First-principles data

## monoclinic Ba$_{2}$PtPd (100) surface (space group P2$_{1}$/m), 5.7 Å thick film
PBEsol results
work function φ: 1.8 eV

## orthorhombic Ta$_{4}$Ga$_{2}$C (100) surface (space group Pbam), 3.6 Å thick film
r2SCAN results
work function φ: 4.2 eV

## MnBiS2Br (space group C2/m), (100) surface, 12.5 Å film
PBEsol results
remark: not the ground state
work function φ: 3.9 eV

## hexagonal Ca$_{3}$Sn (10$\bar{1}$1) surface (space group P6$_{3}$/m), 12.4 Å thick film
r2SCAN results
work function φ: 3.2 eV

## BaMgGa3, (100) film, about 14 Å thick, with Sn for the outermost Ga
HSE06 results
work function φ: 3.7 eV

## NbV5 (space group P-3m1), (10-10) surface, 14.8 Å film
r2SCAN results
work function φ: 3.9 eV

## rhombohedral BaMg$_{2}$Ag$_{4}$Zn (11$\bar{2}$0) surface (space group R$\bar{3}$m), 11.5 Å thick film
r2SCAN+SOC results
work function φ: 3.4 eV

## tetragonal Sc$_{4}$AsTe$_{3}$ (100) surface (space group I4/mmm), 11.4 Å thick film
HSE06 results
work function φ: 3.2 eV